First-principles data

Calculations on tetragonal Ba3Ga2O6 (barium gallium oxide) in I4/mmm (at 20 GPa) with r²SCAN yield a calculated minimum vertical band gap of 2.355 eV.